Compound, Space group, Theory, Calculated band gap [eV]
In₂RbSbO₆, P1, hybrid DFT (HSE06), 4.0
LiBaMg₃ intermetallic, C2, DFT (r2SCAN), 0.0